DFT results

| Crystal | Theory | Remark | Result |
|---|---|---|---|
| Fm-3m KBr(100)/P-3m1 SrMg₂Bi₂(10-11) junction | r2SCAN+rVV10 | - | work of separation per unit area 0.409 J m⁻²; shortest nearest-neighbor distance across the interface 2.77 Å; interfacial dipole shift -1.45 eV |
| Fm-3m KBr(100)/Pc Ag₂ZnSiS₄(010) junction | r2SCAN+rVV10 | - | work of separation per unit area 0.296 J m⁻²; shortest nearest-neighbor distance across the interface 2.53 Å; interfacial dipole shift -1.32 eV |
| Fm-3m Al(100)/P2₁/c HfO₂(111) junction | r2SCAN+rVV10 | this method failed a lab check: work of separation | work of separation per unit area 0.996 J m⁻² |
| Cmcm LaRh(010) on Pm-3m BaSnO3(110), fit 2 | r2SCAN+rVV10 | this method failed a lab check: work of separation | work of separation per unit area 1.85 J m⁻² |